Calculated properties

With r2SCAN, we obtain for the neutral O vacancy (site 4 of 8) in VTi2HfO8 (space group Pm) (24-atom cell) a mean outward shift of the defect site's first shell of neighbours of 0.244 Å and a largest shift of a host atom of 0.302 Å.

Calculations on the neutral O vacancy (site 1 of 2) in ordered Mg0.5Zn0.5SnO3 (space group R3) (40-atom cell) with PBEsol yield a mean outward shift of the defect site's first shell of neighbours of 0.026 Å and a largest shift of a host atom of 0.260 Å.

With r2SCAN, we obtain for the neutral Ga vacancy (site 2 of 2) in defect chalcopyrite Ga2ZnS4 (space group I-4) (35-atom cell) a mean outward shift of the defect site's first shell of neighbours of -0.027 Å and a largest shift of a host atom of 0.062 Å.

Calculations on neutral Co on the Ni site (next to 4 Fe and 8 Ni) in Ni6CoFe (space group P4/mmm) (32-atom cell) with PBEsol yield a mean outward shift of the defect site's first shell of neighbours of -0.004 Å and a largest shift of a host atom of 0.012 Å.

Calculations on a neutral P vacancy in marcasite-type FeP2 (space group Pnnm) (24-atom cell) with r2SCAN yield a mean outward shift of the defect site's first shell of neighbours of 0.170 Å and a largest shift of a host atom of 0.320 Å.

With PBEsol, we obtain for a neutral Ga vacancy (site 2 of 4) in Ga2AlPAs2 (space group Pm) (24-atom cell) a mean outward shift of the defect site's first shell of neighbours of -0.180 Å and a largest shift of a host atom of 0.207 Å.

Calculations on the neutral Ta vacancy (6-fold site) in NbTa2N3 (space group P-6) (36-atom cell) with LDA yield a mean outward shift of the defect site's first shell of neighbours of 0.070 Å and a largest shift of a host atom of 0.105 Å.

Calculations on neutral Te on the Se site in ordered CdSe0.5Te0.5 (space group P3m1) (36-atom cell) with PBE yield a mean outward shift of the defect site's first shell of neighbours of 0.129 Å and a largest shift of a host atom of 0.161 Å.

Calculations on a neutral Si vacancy in TaTiSi2 (space group Cmmm) (32-atom cell) with PBE yield a mean outward shift of the defect site's first shell of neighbours of -0.049 Å and a largest shift of a host atom of 0.195 Å.

With PBE, we obtain for a neutral Zr vacancy (next to 6 C) in Zr2CN (space group P-3m1) (36-atom cell) a mean outward shift of the defect site's first shell of neighbours of 0.126 Å and a largest shift of a host atom of 0.131 Å.

Calculations on neutral Se on the Ta site in TaWS2Se2 (space group P3m1) (24-atom cell) with PBE+D3(BJ) yield a mean outward shift of the defect site's first shell of neighbours of 0.118 Å and a largest shift of a host atom of 0.254 Å.

With r2SCAN, we obtain for the neutral Zr vacancy in TiZrHfN3 (space group P3m1) (24-atom cell) a mean outward shift of the defect site's first shell of neighbours of 0.062 Å and a largest shift of a host atom of 0.128 Å.

With PBEsol, we obtain for neutral Ta on the W site in MoWTaP3 (space group P3m1) (24-atom cell) a mean outward shift of the defect site's first shell of neighbours of 0.021 Å and a largest shift of a host atom of 0.022 Å.

With PBE, we obtain for a neutral Al vacancy in ZnInAlO4 (space group R3m) (49-atom cell) a mean outward shift of the defect site's first shell of neighbours of 0.307 Å and a largest shift of a host atom of 0.369 Å.

Calculations on a neutral Mo vacancy (next to 6 S) in Mo2S3Se (space group P3m1) (24-atom cell) with PBE+D3(BJ) yield a mean outward shift of the defect site's first shell of neighbours of -0.002 Å and a largest shift of a host atom of 0.038 Å.

Calculations on the neutral Pd vacancy in PdFe (space group R-3m) (32-atom cell) with PBEsol yield a mean outward shift of the defect site's first shell of neighbours of -0.048 Å and a largest shift of a host atom of 0.054 Å.